Formula  Symmetry  Theory  Rate of change of the band gap with pressure [meV/GPa]  Theoretical band gap volume deformation potential [eV]  Theoretical dE_g^dir/d ln V [eV]  Inverse volume compressibility [GPa]
CaNiO₃  P6₃mc, #186  r2SCAN+U  -3.6  0.31  0.06  85.6